DFT results

Compound; Symmetry; Method; Energy relative to the Fddd structure [meV/atom]
rutile SnO2; P4_2/mnm; DFT (r2SCAN); -512.6